DFT results

ordered WS0.5Se1.5 in Pmc21, 2D sheet, number of layers: 2
functional: HSE06@PBE
remark: doubtful
electron affinity: 3.77 eV

TaInS2Se2 in Pm, 2D sheet, 1 layer thick
functional: HSE06@PBE
remark: doubtful
electron affinity: 5.08 eV